orthorhombic zinc germanium nitride
functional: DFT-PBE
formation energy per atom: -0.16 eV per atom

LiSrAlP2 (#14)
functional: DFT-PBE
formation energy per atom: -0.96 eV per atom

AuPSe (#148)
functional: DFT (r2SCAN)
formation energy per atom: -0.12 eV per atom

PBr4Cl (P-43m)
functional: r2SCAN+D4
formation energy per atom: -0.43 eV per atom

Zr3Ru (#121)
functional: DFT (r2SCAN)
formation energy per atom: -0.30 eV per atom

Sr2MgGe2 (P4/mbm), no spin
functional: DFT (r2SCAN)
formation energy per atom: -0.53 eV per atom

ferric phosphate (#82)
functional: DFT (r2SCAN)
formation energy per atom: -2.09 eV per atom
experiment: FePO4 (phase not stated): formation enthalpy = -299.6 kcal/mol (298 K)

CoCr2Se4 (C2/m)
functional: DFT (r2SCAN)
formation energy per atom: -0.68 eV per atom